Calculated properties

Task: estimate the PBEsol+DMFT result for shandite-type Ni3In2Se2 (at a pressure of 8 GPa).
Answer: largest lasting moment of a d shell in the paramagnet 0.057 μB, largest instantaneous moment of a d shell 0.971 μB and mass enhancement of the quasiparticles 1.251

Task: estimate the DFT-LDA result for Li3NbO4 (space group I4/mmm, no. 139) (remark: doubtful).
Answer: mean electronic relative permittivity 4.912 and long-wavelength refractive index (mean over directions) 2.216

Q: What does r2SCAN meta-GGA give for CdPb2Se3 (space group P-3m1) (remark: without LO-TO splitting)?
A: The highest zone-center phonon frequency is 156 cm⁻¹.

Task: estimate the DFT-LDA result for KYO2 (space group P63/mmc, no. 194).
Answer: calculated band gap 4.02 eV

Q: What does r2SCAN meta-GGA give for GaAlN2 (space group R3m) (-1% biaxial strain in the (10-10) plane)?
A: The static dielectric constant is 8.7.

Task: estimate the DFT-LDA result for Ca2Au2PSb (space group P3m1) (at 4 GPa).
Answer: density of states within about 0.2 eV of the Fermi level 0.119 states/eV per atom

Q: What does r2SCAN meta-GGA give for BaCaAg2As2 (space group P-3m1, no. 164) (-2% biaxial strain parallel to (11-20))?
A: The energy relative to the unstrained cell is 6.915 meV/atom and the mean in-plane stress, positive in tension is -2.321 GPa.

Task: estimate the DFT-LDA result for Eu4AgAs (space group Cmmm, no. 65) (remark: doubtful).
Answer: density of states within about 0.2 eV of the Fermi level 1.435 states/eV per atom

Q: What does DFT (PBEsol) give for InAl3P4 (space group P3m1, no. 156) (+6.75% [0001]/[1-100] shear strain)?
A: The energy relative to the unstrained cell is 9.975 meV/atom and the shear stress is 2.182 GPa.

Q: What does HSE06 hybrid DFT give for CoPd3Si8 (space group Cmmm, no. 65)?
A: The volume is 14.8 Å³ per atom.

Q: What does r2SCAN+rVV10 give for TiRh7 (space group Fm-3m, no. 225)?
A: The volume is 13.8 Å³ per atom.

Task: estimate the SOGGA11-X result for zincblende CdS (space group F-43m, no. 216) ([110] axis strained uniaxially by -2%).
Answer: calculated band gap 3.83 eV
Experimentally, unstrained CdS (sphalerite, F-43m) has a band gap of 2.42 eV (298 K).

Task: estimate the DFT (PBEsol) result for ZrWSi (space group Fmmm, no. 69) (remark: without LO-TO splitting).
Answer: highest zone-center phonon frequency 444 cm⁻¹

Task: estimate the DFT (PBEsol) result for LuTl2InCl6 (space group R3, no. 146) (remark: doubtful).
Answer: lattice constant c 19.07 Å

Q: What does MS0 give for HgZn5S4Te2 (space group R3)?
A: The calculated smallest direct gap is 0.904 eV.

Task: estimate the HSE06 hybrid DFT result for InGa2N2Sb (space group Imm2, no. 44).
Answer: density of states within about 0.4 eV of the Fermi level 0.144 states/eV per atom

Task: estimate the HSE06 hybrid DFT result for Ti2AgNiAl2 (space group P-6m2, no. 187).
Answer: density of states within about 0.2 eV of the Fermi level 0.672 states/eV per atom

Q: What does r2SCAN meta-GGA give for MgTiNi4 (space group F-43m, no. 216)?
A: The electron-phonon coupling constant λ is 0.166 and the electrons' mean free path at 300 K is 6.448 nm.

Task: estimate the r2SCAN+rVV10 result for hexagonal GeSb4Te7 (space group P-3m1) (+0.75% uniaxial strain along [11-20]).
Answer: mean transverse strain -0.242 %

Task: estimate the DFT (PBEsol) result for Ti4RuCu (space group P4/mmm, no. 123).
Answer: resistivity times mean free path, ρλ (in the basal plane) 9.954 10⁻¹⁶ Ω m², resistivity times mean free path, ρλ (along c) 30.09 10⁻¹⁶ Ω m², Poisson's ratio (Hill average) 0.291, longitudinal speed of sound in a polycrystal 6.181 km/s, transverse speed of sound in a polycrystal 3.358 km/s and elastic Debye temperature 453.4 K

Q: What does SevenNet-0 (machine-learned potential) give for Cs3FI2 (space group P-3m1, no. 164) (remark: doubtful: it relaxed to a cell whose proportions differ from the given one's by over 8%)?
A: The formation energy is -1.95 eV per atom.

Q: What does r2SCAN meta-GGA give for CaMgTe2 (space group R-3m, no. 166) (remark: without LO-TO splitting)?
A: The highest zone-center phonon frequency is 247 cm⁻¹.

Q: What does rev-vdW-DF2 give for rhombohedral WS2 (ε = +3.6% along [11-20], all other strain components zero)?
A: The mean distance to the nearest neighbour is 2.414 Å, the shortest distance from W to its first shell of neighbours is 2.413 Å and the longest distance from W to its first shell of neighbours is 2.438 Å.

Q: What does r2SCAN meta-GGA give for Ti3C2P (space group P63/mmc)?
A: The density of states within about 0.4 eV of the Fermi level is 0.348 states/eV per atom.